{"formula": "the reaction SiH(CH3)3* → SiH(CH3)2* + CH3* on Ir(111) precovered with 1.9 hfac per nm²", "case": "1.61 nm² cell, hfac: hexafluoroacetylacetonate", "xc": "r2SCAN+rVV10//rev-vdW-DF2", "remark": "the same calculation in rev-vdW-DF2 missed its lab check on clean surfaces' barriers; the barrier may be too high, as the path starts above the reactants' lowest state; further bonds break past the saddle", "activation barrier from the adsorbed reactant [eV]": 2.28, "energy of the transition state relative to the gas-phase reactant [eV]": 1.13}
{"formula": "reaction Rh(acac)(cod)* → Rh(acac)* + cod* on Rh(211) precovered with 11.2 H per nm²", "case": "1.78 nm² cell, acac: acetylacetonate, cod: 1,5-cyclooctadiene", "xc": "rev-vdW-DF2", "remark": "this method missed its lab check on clean surfaces' barriers; a lower path may have been missed; only an estimate, as no saddle converged", "activation barrier from the adsorbed reactant [eV]": 0.95, "energy of the transition state relative to the gas-phase reactant [eV]": -1.29}
{"formula": "splitting of H2* into 2 H* on Al-terminated RuAl(100) with I precoverage of 5.6 per nm²", "case": "in-plane cell area 1.07 nm²", "xc": "optB88-vdW//rev-vdW-DF2", "remark": "the same calculation in rev-vdW-DF2 missed its lab check on clean surfaces' barriers; a stray imaginary mode, so a lower structure may lie near", "activation barrier from the adsorbed reactant [eV]": 0.98}
{"formula": "ligand detachment step from Ru(C6H6)(chd)* to chd* + Ru(C6H6)* at the Ru(10-15) surface", "case": "chd: 1,3-cyclohexadiene", "xc": "rev-vdW-DF2", "remark": "this method missed its lab check; an adsorbate's ring lies on the surface, and has nearly left its metal; the barrier may be too low, as DFT didn't follow the whole path; DFT didn't follow the whole path", "activation barrier from the adsorbed reactant [eV]": 0.35}
{"formula": "elementary step *Al(N(CH3)2)2Cl → *Al(N(CH3)2)2 + *Cl over the Al-terminated Ni2Al3 (10-11) facet", "xc": "r2SCAN+rVV10//rev-vdW-DF2", "remark": "the same calculation in rev-vdW-DF2 missed its lab check", "activation barrier from the adsorbed reactant [eV]": 1.10, "energy of the transition state relative to the gas-phase reactant [eV]": -2.47}